Simulation summary

N3≡Ga• dangling bond near the Si3N4/GaN polar-face interfaces, 0.6 Å into the GaN from interface 1, the Ga face, (0001), of GaN against Si3N4, total charge +1, reaction: Ga-H + H on an anion → bare Ga + H2; HSE06 + transition-state theory with a kT/h prefactor (remark: one path at one site in one model; not checked against measurements); log₁₀ of the forward reaction rate (s⁻¹) including zero-point energy at 125 °C -2.8; log₁₀ of the forward reaction rate (s⁻¹) including zero-point energy at 400 °C 3.9; log10 of the ZPE-corrected reverse rate constant in s⁻¹ at 125 °C 8.6; log10 of the ZPE-corrected reverse rate constant in s⁻¹ at 400 °C 10.6
a Si dangling bond (backed by three O) near the interface of SiO2 on Si0.75Ge0.25(001) strained to Si, 3.6 Å into the amorphous SiO2 from interface 2, total charge 0, reaction: Si• + H2 → Si-H + H; LC-ωPBE + transition-state theory with a kT/h prefactor (remark: one path at one site in one model; the same calculation in HSE06 missed its lab check); log₁₀ of the forward reaction rate (s⁻¹) including zero-point energy at 125 °C 7.4; log₁₀ of the forward reaction rate (s⁻¹) including zero-point energy at 400 °C 9.9
near-interfacial regular In-O bond in model 2 of the amorphous SiO2/InGaZnO4 stack, both layers being amorphous, 0.4 Å into the amorphous SiO2 from interface 1, total charge 0, reaction: among the atoms of In-O + H2, a step that breaks H-H and forms In-H and O-H; r2SCAN+rVV10 + transition-state theory with a kT/h prefactor (remark: one path at one site in one model; a more direct path may be much lower; not checked against measurements); log₁₀ of the forward reaction rate (s⁻¹) including zero-point energy at 125 °C -7.0; log₁₀ of the forward reaction rate (s⁻¹) including zero-point energy at 400 °C 1.4
dangling bond on an As atom back-bonded to one As, one Ga and one In, near the interface between Al2O3 and In0.5Ga0.5As(001) terminated by As, 1.4 Å into the In0.5Ga0.5As from interface 2, the lower As-terminated (001) face of In0.5Ga0.5As against Al2O3, total charge 0, reaction: As-H → bare As + H in a nearby bond; HISS + transition-state theory with a kT/h prefactor (remark: one path at one site in one model; the bonds that change differ from those named; the reactants have a lower arrangement; not checked against measurements); log₁₀ of the forward reaction rate (s⁻¹) including zero-point energy at 125 °C 3.5; log₁₀ of the forward reaction rate (s⁻¹) including zero-point energy at 400 °C 7.6